First-principles data

At the HSE06 + SOC level, Ba2GeTe2S2 [P21/m, #11] shows a ni(900 K) of 5.8e+15 per cm³.

At the r²SCAN + SOC level, Cu2CdSnSe2S2 [Fmm2, #42] (remark: The undoped crystal's own electrons and holes change the coefficient by 10 μV/K or more up to 10¹⁸ per cm³ at 300 K, up to 10¹⁹ at 600 K and up to 10²⁰ at 900 K, and the second set's often at heavier doping and lower temperature too. Those values, of which some even have their sign reversed, hang on the gap, and on giving electrons and holes the same relaxation time. r2SCAN usually makes a gap too narrow. HSE06 gives these bands a gap of 0.82 eV) shows a ni(300 K) of 1.5e+17 per cm³, a ni(600 K) of 2.8e+18 per cm³ and a ni(900 K) of 1.1e+19 per cm³.

At the r²SCAN + SOC level, RbTlO2 [R-3m, #166] (remark: The undoped crystal's own electrons and holes change the coefficient by 10 μV/K or more up to 10¹⁸ per cm³ at 900 K, and the second set's often at heavier doping and lower temperature too. Those values hang on the gap, and on giving electrons and holes the same relaxation time. r2SCAN usually makes a gap too narrow. HSE06 gives these bands a gap of 2.02 eV) shows a ni(900 K) of 8.6e+16 per cm³.

At the r²SCAN + SOC level, YBiO4 [P21/c, #14] (remark: The undoped crystal's own electrons and holes change the coefficient by 10 μV/K or more up to 10¹⁸ per cm³ at 900 K, and the second set's often at heavier doping and lower temperature too. Those values hang on the gap, and on giving electrons and holes the same relaxation time. r2SCAN usually makes a gap too narrow. HSE06 gives these bands a gap of 2.29 eV; The holes are so heavy that they may hop rather than move in bands, which the calculation assumes) shows a ni(900 K) of 4.1e+16 per cm³.

According to HSE06 + SOC, Ca2MgAs2 [Cmc21, #36] has a ni(900 K) of 7.3e+14 per cm³.

According to HSE06 + SOC, OsSbTe [P21/c] has a ni(900 K) of 8.3e+16 per cm³.

At the r²SCAN + SOC level, ZrTi2Ni2Pd2As4 [Pm, #6] (remark: The undoped crystal's own electrons and holes change the coefficient by 10 μV/K or more up to 10²⁰ per cm³ at 300 K, up to 10²¹ at 600 K and up to 10²¹ at 900 K, and the second set's often at heavier doping and lower temperature too. Those values, of which some even have their sign reversed, hang on the overlap, and on giving electrons and holes the same relaxation time. r2SCAN can close a real gap. HSE06 gives these bands no gap) shows a ni(300 K) of 2e+20 per cm³, a ni(600 K) of 4.3e+20 per cm³ and a ni(900 K) of 7.5e+20 per cm³.

According to r²SCAN + SOC, C8HCsN4O2 [P-1] has a ni(900 K) of 2.1e+16 per cm³.

At the r²SCAN + SOC level, ordered W0.25Mo0.75SeS [P3m1, #156] (remark: The undoped crystal's own electrons and holes change the coefficient by 10 μV/K or more up to 10¹⁸ per cm³ at 600 K and up to 10¹⁹ at 900 K, and the second set's often at heavier doping and lower temperature too. Those values hang on the gap, and on giving electrons and holes the same relaxation time. r2SCAN usually makes a gap too narrow. HSE06 gives these bands a gap of 0.90 eV) shows a ni(300 K) of 2.5e+14 per cm³, a ni(600 K) of 2e+17 per cm³ and a ni(900 K) of 2.6e+18 per cm³.

According to r²SCAN + SOC, CuAuS4 [P2/c, #13] (remark: The undoped crystal's own electrons and holes change the coefficient by 10 μV/K or more up to 10¹⁸ per cm³ at 300 K, up to 10¹⁹ at 600 K and up to 10²⁰ at 900 K, and the second set's often at heavier doping and lower temperature too. Those values, of which some even have their sign reversed, hang on the gap, and on giving electrons and holes the same relaxation time. r2SCAN usually makes a gap too narrow. HSE06 gives these bands a gap of 0.71 eV) has a ni(300 K) of 3.7e+17 per cm³, a ni(600 K) of 1e+19 per cm³ and a ni(900 K) of 4.5e+19 per cm³.

At the r²SCAN + SOC level, BeGeAs2 [I-42d, #122] (remark: The undoped crystal's own electrons and holes change the coefficient by 10 μV/K or more up to 10¹⁸ per cm³ at 900 K, and the second set's often at heavier doping and lower temperature too. Those values hang on the gap, and on giving electrons and holes the same relaxation time. r2SCAN usually makes a gap too narrow. HSE06 gives these bands a gap of 1.19 eV) shows a ni(600 K) of 1.1e+16 per cm³ and a ni(900 K) of 3.5e+17 per cm³.

At the r²SCAN + SOC level, ordered CdTe0.25Se0.75 [P-43m, #215] (remark: The undoped crystal's own electrons and holes change the coefficient by 10 μV/K or more up to 10¹⁸ per cm³ at 900 K, and the second set's often at heavier doping and lower temperature too. Those values hang on the gap, and on giving electrons and holes the same relaxation time. r2SCAN usually makes a gap too narrow. HSE06 gives these bands a gap of 1.21 eV) shows a ni(600 K) of 5e+15 per cm³ and a ni(900 K) of 1.4e+17 per cm³.